Measurements on unstrained B (α-rhombohedral, R-3m) find a = 4.908, c = 12.567 Å (hexagonal axes). Measurements on unstrained B (β-rhombohedral, R-3m) find a density of 2340 kg/m³, or 2.34 g/cm³.
Q: What does r²SCAN give for α-boron ((0001)-plane biaxial strain: +2.4%)?
A: The lattice parameter along the a axis is 5.016 Å, the c-axis length is 12.48 Å, the ρ_calc is 2.377 g/cc, the average distance from each atom to its closest neighbor is 1.733 Å, the shortest B nearest-neighbour distance is 1.675 Å and the largest B–ligand distance in the first coordination shell is 2.098 Å.

Task: estimate the HSE06 result for NiPd3Si8 (Pm-3m).
Answer: E_form -0.25 eV/atom

Task: estimate the r²SCAN result for cubic Ti2MoCu (Fm-3m).
Answer: D(E) averaged from about 0.2 eV below to about 0.2 eV above EF 0.759 states/eV per atom, mean carrier speed at the Fermi energy 3.756 10⁵ m/s, Voigt–Reuss–Hill shear modulus 65.57 GPa, Hill-averaged Young's modulus 173.7 GPa, elastic modulus C11 239.0 GPa and elastic modulus C12 128.2 GPa

Q: What does PET-OMat-S (machine-learned potential) give for tetragonal Mg2HgO3 (P4/nmm) (remark: without LO-TO splitting)?
A: The maximum zone-center phonon frequency (no LO-TO splitting) is 622 cm⁻¹.

Task: estimate the PET-OMat-S (machine-learned potential) result for rhombohedral ordered Sc0.2In0.6Ga0.2N (R3m).
Answer: E_form -0.37 eV/atom

Task: estimate the EAM (force field) result for CoNiAgCu (Pmm2).
Answer: wavenumber of the lowest-lying optical phonon at the Brillouin zone centre (negative if imaginary) 88.60 cm⁻¹

Q: What does PBEsol+D3(BJ)+SOC give for tetragonal RbCsMgBrCl3 (I4mm)?
A: The wavenumber of the lowest-lying optical phonon at the Brillouin zone centre (negative if imaginary) is 48.50 cm⁻¹.

Task: estimate the r²SCAN result for trigonal MoSiGe (P3_212) (under 3 GPa).
Answer: volume per atom 13.9 Å3/atom

Task: estimate the PBEsol0+SOC result for rhombohedral ordered Cd0.8Hg0.2Se (R3m) (under 8 GPa).
Answer: volume per atom 25.0 Å3/atom

Q: What does HSE06 give for Cu2GeSe2Te (Imm2) (remark: doubtful: it includes the strain energy of another functional's geometry)?
A: The E_form is -0.30 eV/atom.

Task: estimate the MS-PBEl result for LuZrZnCd (I4/mmm).
Answer: computed bandgap 0.00 eV

Task: estimate the LDA result for cubic TaV3 (Fm-3m).
Answer: D(E) averaged from about 0.2 eV below to about 0.2 eV above EF 1.781 states/eV per atom and mean carrier speed at the Fermi energy 3.753 10⁵ m/s